DFT results

With RPBE//rev-vdW-DF2, we obtain for CH3 on Rh(111) with 1.3 hfac nm⁻² preadsorbed (1.57 nm² cell, hfac: hexafluoroacetylacetonate) (remark: the same calculation in rev-vdW-DF2 missed its lab check on clean surfaces) an adsorption energy (negative if bound) of -1.51 eV.
With rev-vdW-DF2, we obtain for N2H4 on Ru(0001) with 11.8 preadsorbed F atoms per nm² (1.02 nm² cell) (remark: this method missed its lab check on clean surfaces) an adsorption energy (negative if bound) of -3.09 eV and a change in adsorption energy from the clean surface (positive if weaker) of -1.35 eV.